Task: estimate the r2SCAN+rVV10 with HSE06 band edges result for a stannite Cu2CdGeTe4 (001)/orthorhombic Sc2S3 (001) junction.
Answer: VBO (film − the substrate) 1.08 eV and CBO (film − the substrate) -0.327 eV

Task: estimate the r2SCAN+rVV10 with HSE06 band edges result for a cubic CsCl (110)/orthorhombic AgCuS (010) junction.
Answer: VBO (film − the substrate) -1.25 eV and CBO (film − the substrate) 4.21 eV